First-principles data

underdense amorphous InGaZnO4 of density 5.53 g/cm³, O atom (bonded to 1 Ga and 2 Zn; 2.83 Å from the defect) at an O vacancy holding one H (charge +1; as H on metal; the missing O was bonded to 2 In and 1 Ga; nearest metals Ga at 2.0 Å, In at 2.1 Å, In at 2.7 Å, Ga at 3.0 Å and Zn at 3.3 Å) by r2SCAN (remark: not checked against measurements; a learned potential made the glass; without the cell's charged background, about 0.2 eV higher per unit of positive charge; with the core hole its sign may differ) -> initial-state O 1s core-level binding energy shift relative to the O average in the defect-free film 0.01 eV, initial-state oxygen 1s core-electron binding energy minus that of the same atom without the defect 0.12 eV
(Zn, W) co-doped rutile TiO2 with 1 Zn and 1 W on Ti sites in 8 formula units, most stable arrangement identified, unstressed, Cm (No. 8), ideal rutile frame with a ≤ b, mechanically clamped monodomain at 0 K by LDA (remark: the same calculation in r2SCAN+rVV10 missed its lab check; functionals give different space groups; the cell is polar, so this may be a frozen ferroelectric's response; undoped rutile TiO2 comes out much too soft) -> ΔD/(ε0 ΔE) along b between E = ±1 MV/cm 119, field-induced polarization at 1 MV/cm along the b axis, for the stiffer field polarity 9.36 μC/cm2, ESD at 1 MV/cm along b (stiffer bias polarity) 4.33 J/cm³, b-axis polarization induced by a 1 MV/cm field of the softer polarity 11.57 μC/cm2, b-axis energy storage density (ESD) at 1 MV/cm in the softer sense 5.89 J/cm³
romarchite (SnO), Gd at the Sn position, chemical potentials referenced to the elemental phases by HSE06 (remark: an unsure finite-size correction; the guest's 4f shell is frozen; not checked against measurements) -> defect formation energy E^f for a mid-gap Fermi level -3.81 eV, most stable charge state with the Fermi level at midgap 1 e, formation energy in the +1 charge state with the Fermi level at the valence band maximum -3.98 eV
monoclinic HfO2 in P21/c, Sn on Hf's site next to a vacancy of O, charge -1, spin 1/2, on the O site with 3 Hf at a mean 2.08 Å, about C1 symmetry, nucleus: O with 3 Hf at 2.09 to 2.14 Å and 1 Sn at 2.44 Å, 2.44 Å from the atom with the most spin by r2SCAN on HSE06 geometries -> e²qQ/h for ¹⁷O 0.41 MHz, atomic spin population (Voronoi partitioning) 0.056 electrons
near-interfacial V_O defect with one F atom added, a-HfO2 on a-In3GaZn2O8, at a depth of 0.1 Å in amorphous HfO2 from interface 1 by HSE06 (remark: one site in one model; shallow levels aren't counted) -> charge state stable throughout the band gap of amorphous In3GaZn2O8 1 e
reaction Co(EtCp)* + O* → Co(cyclo[C(CHCH3)CHCHCHCH])* + OH* on Co(0001) by optB88-vdW//rev-vdW-DF2 (remark: the same calculation in rev-vdW-DF2 missed its lab check) -> energy barrier measured from the isolated adsorbed reactants 1.09 eV
low quartz (SiO2), C at the O position neighboring a H interstitial defect, overall spin moment 0 μB when the defect charge is +1, 1 μB when it is 0 by r2SCAN -> generalised configuration coordinate offset ΔQ between the +1 and 0 charge states 1.77 amu^½ Å, largest atom displacement on changing charge state, +1/0 0.15 Å
monoclinic ZrO2, C at the O position, charge +2, spin 1, on the O site with 3 Zr at a mean 2.09 Å, about C1 symmetry, nucleus: O with 4 Zr at 2.13 to 2.32 Å, 2.58 Å from the atom with the most spin by PBEsol on HSE06 geometries (remark: this charge is never the stable one; the ground state is unsure) -> isotropic part of the ¹⁷O hyperfine tensor -10.1 MHz, ¹⁷O anisotropic HFCC A_aniso (A∥ = A_iso + 2A_aniso) -3.03 MHz, e²qQ/h for ¹⁷O -0.93 MHz, atomic spin population (Voronoi partitioning) 0.044 electrons
HfF4(100) surface, reaction Hf(NMe2)4* → Hf vacancy + Hf(NMe2)4(g) at a top Hf atom (originally bonded to 6 F), cell area 1.52 nm² by ωB97M-V//r2SCAN+rVV10 (remark: not checked against measurements) -> energy change on desorption of the etch product 3.90 eV
the reaction acac* → CH3CCHC(CH3)O* + O* on Al-terminated θ-CuAl2(001), acac: acetylacetonate by optB88-vdW//rev-vdW-DF2 (remark: the same calculation in rev-vdW-DF2 missed its lab check; the surface itself rearranges) -> Ea from the adsorbed reactant 0.14 eV
freestanding Hf0.5Zr0.5O2 membrane with (001) faces and 7 cation layers, derived from the monoclinic P21/c polymorph, alternating Hf and Zr planes, bare surfaces by PBEsol on r2SCAN+rVV10 geometries (remark: not checked against measurements) -> γ_surf (mean of both faces) 1.62 J/m^2, ΔE_tot w.r.t. the bulk P21/c phase 385.3 meV per cation, bulk energy of the parent phase with respect to monoclinic P21/c bulk 0.1 meV per cation, unsigned vacuum potential jump ΔV_vac between opposite faces 0.10 eV
gas-phase dissociative electron attachment e⁻ + Mg(OH)(OMe) → Mg(OMe) + OH⁻ by B2GP-PLYP-D3(BJ)//ωB97X-D3(BJ) (remark: not checked against measurements) -> reaction threshold energy from thermochemistry at 0 K 2.86 eV